DFT results

GFN1-xTB (tight binding) predicts that Pb4STe3 (space group C2/m) (+1.5% uniaxial strain along [010], other dimensions held) has an elastic strain energy of 3.261 meV per atom and a longitudinal stress in uniaxial tension (+) or compression (−) of 2.448 GPa.

PBEsol gives monoclinic CaK₂I₃Br (space group Cm, no. 8) a formation energy per atom of -1.78 eV atom⁻¹.

PBEsol predicts that rhombohedral ZnCdMgSe₃ (space group R3m, no. 160) has a C13 of 37.47 GPa, a C33 of 92.65 GPa, a C44 of 14.17 GPa, a Hill-averaged Poisson ratio of 0.354, a polycrystalline longitudinal sound velocity of 3.997 km s⁻¹ and a polycrystalline transverse sound velocity of 1.900 km s⁻¹.

PET-OMat-S (machine-learned potential) predicts that tetragonal W₃Si₄ (space group I4/mmm, no. 139) has a C44 of 191.1 GPa, a Hill-averaged Poisson ratio of 0.217, a polycrystalline longitudinal sound velocity of 6.170 km s⁻¹, a polycrystalline transverse sound velocity of 3.709 km s⁻¹ and an elastic-constant Debye temperature TD of 506.6 K.